{"compound": "alpha-aluminum oxide", "space_group": "R3̄c, rhombohedral", "system": "Ca substituting for Al, charge state -1", "method": "r²SCAN", "remark": "such values missed their lab check, which had only other elements", "initial-state Al 2p binding-energy shift from the perfect crystal (one atom 2.9 Å from the defect's centre, the lower in value of 2 sorts there) [eV]": -0.59, "initial-state Al 2p binding-energy shift from the perfect crystal (mean over 3 atoms 2.9 Å from the defect's centre, the higher in value of 2 sorts there) [eV]": -0.48, "initial-state Al 2p binding-energy shift from the perfect crystal (one atom 3.1 Å from the defect's centre) [eV]": -0.47, "initial-state Al 2p binding-energy shift from the perfect crystal (mean over 2 atoms 3.2 Å from the defect's centre) [eV]": -0.47}
{"compound": "wurtzite aluminum nitride", "system": "complex of S substituting for N and a vacancy on the Al sublattice, charge state -2", "method": "r²SCAN", "remark": "such values missed their lab check, which had only other elements", "initial-state Al 2p binding-energy shift from the perfect crystal (mean over 2 atoms 3.7 Å from the defect's centre) [eV]": -1.38}